Simulation summary

With r2SCAN, we obtain for diffusion of interstitial Mn in TaB₂ (tantalum diboride) [P6/mmm] (remark: not checked against measurements; the ideal crystal is unstable in this method) a migration barrier (within the (001) plane) of 2.71 eV, a migration barrier (in all three dimensions) of 3.29 eV, a solution energy at the highest saddle (against bulk Mn) of 8.22 eV, an energy of the true interstitial above the lowest form, where it takes a host atom's site of 2.44 eV and a migration barrier as a true interstitial, never resting on a host atom's site of 0.27 eV.
With RPBE//r2SCAN+rVV10, we obtain for the reaction O-H* + SiH(NMe2)3 → O-SiH(NMe2)2* + HNMe2 (first ligand exchange) on hydroxylated α-Al₂O₃(0001) with 15.3 bridging OH/nm² (1.37 nm² supercell) (remark: not checked against measurements) a reaction energy (from the separated reactants to the separated products, at the best site found) of 0.11 eV.